Simulation summary

At the HSE06 level, an interstitial C defect in the near-interface region of a SiO₂/4H-SiC(11̄00) stack (1.0 Å into the amorphous SiO2 from interface 2, bonded to 1 C + 1 O at charge +2, bonded to 1 C + 1 O + 1 Si at charge -2) (remark: one site in one model; includes a wider rearrangement of the stack; the defect moves or rebonds away from this site; not converged with the cell's size; this method missed its lab check) shows a (+2/0) charge transition level above the VBM of 4H-SiC of 0.20 eV, an E_CBM − ε(+2/0) in 4H-SiC of 2.94 eV, an Et − Ev (+2/0), a-SiO₂ of 2.67 eV and a CTL (+2/0) depth below the a-SiO₂ CBM of 4.80 eV.